Computed values

monoclinic ScMo₅ [C2/m] (+1.5% biaxial strain in the (001) plane) was studied in vdW-DF3-opt1, where its average volume per atom equals 16.3 A^3/atom.
trigonal SrMn₂As₂ [P-3m1] was studied in HISS (remark: not the ground state; doubtful: it relaxed to a cell whose proportions differ from the given one's by over 8%), where its lowest q = 0 optical phonon frequency ν_opt (minus sign if imaginary) equals 93.82 cm-1.
Within HSE, tetragonal Li₂GeMoN₄ [I-4] is found to have a calculated electronic band gap of 2.84 eV.
Within PBEsol+D3, tetragonal Ag₄CuAu₃Sb₄ [I-42m] (remark: doubtful: it includes the strain energy of another functional's geometry) is found to have a ΔH_f of 0.04 eV atom⁻¹.
Within PET-MAD-S 1.6 (machine-learned potential), In4GaN5 [I-4] (remark: without LO-TO splitting) is found to have a highest-frequency Γ mode without LO–TO splitting of 614 cm-1.
monoclinic Ca₂CoNi₂ [C2/m] was studied in GGA-PBEsol (remark: not the ground state), where its mean bond length between the Co site and its 4 nearest neighbours equals 2.354 Å.
tetragonal YCo₂Ge₂ [I4/mmm] (+1.5% biaxial strain in the (001) plane) was studied in r²SCAN, where its relative change in the (001) interplanar spacing equals -1.367 %.
Within GGA-PBEsol, orthorhombic Ca₂MgPAs [Cmc2₁] (+1.6% biaxial strain in the (010) plane) is found to have a lowest q = 0 optical phonon frequency ν_opt (minus sign if imaginary) of 92.34 cm-1, an average high-frequency dielectric constant of 8.755 and a n_∞ (orientational average) of 2.959.